DFT results

Pb7Ge5O16 (Pm) was studied in DFT-r2SCAN, where its formation energy per atom equals -1.2 eV atom⁻¹.

Within DFT-PBEsol, orthorhombic AlKSeTe (I212121) is found to have a formation energy per atom of -0.9 eV atom⁻¹.

Within SevenNet-l3i5 (machine-learned potential), Ca3Pt4Ga2 (C2/m) is found to have a formation energy per atom of -0.9 eV atom⁻¹.

Within r²SCAN+SOC, tetragonal Ag3Cu (P4/nmm) (remark: doubtful: it includes the strain energy of another functional's geometry) is found to have a formation energy per atom of 0.0 eV atom⁻¹.

rhombohedral BaGeRhSr (R3m) was studied in mBEEF (remark: doubtful: it includes the strain energy of another functional's geometry), where its formation energy per atom equals -0.6 eV atom⁻¹.

tetragonal Cu2InSc2 (P4/mbm) was studied in SCAN+rVV10 (remark: doubtful: it includes the strain energy of another functional's geometry), where its formation energy per atom equals -0.5 eV atom⁻¹.

Within WC, orthorhombic BiPt2Sn (Pmmn) (remark: doubtful: it includes the strain energy of another functional's geometry) is found to have a formation energy per atom of -0.3 eV atom⁻¹.

Within DFT-PBEsol, orthorhombic Fe2Ru4Si3Ti3 (Imm2) is found to have a formation energy per atom of -0.8 eV atom⁻¹.

tetragonal C5Ta4 (I4/m) was studied in LAK (remark: doubtful: it includes the strain energy of another functional's geometry), where its formation energy per atom equals -0.2 eV atom⁻¹.

Within AM05, orthorhombic ordered Mo0.5W0.5TlO4 (Immm) is found to have a formation energy per atom of -1.4 eV atom⁻¹.

Within DFT-HSE06, rhombohedral BeSe4Zn3 (R3m) is found to have a formation energy per atom of -0.9 eV atom⁻¹.

Within DFT-HSE06, tetragonal Co3TaTi2 (P4/mmm) (remark: doubtful: it includes the strain energy of another functional's geometry) is found to have a formation energy per atom of 0.0 eV atom⁻¹.

Within DFT-PBEsol, tetragonal As4Ga2SiZn (I-42m) is found to have a formation energy per atom of -0.2 eV atom⁻¹.

Within DFT-PBEsol, Sr2TiRuO6 (Fm-3m) is found to have a formation energy per atom of -2.6 eV atom⁻¹.

Within DFT-PBEsol, tetragonal CaGa2In2 (I4/mmm) is found to have a formation energy per atom of -0.3 eV atom⁻¹.

Within DFT-PBEsol, tetragonal Mo5Pt4 (I4/mmm) is found to have a formation energy per atom of -0.2 eV atom⁻¹.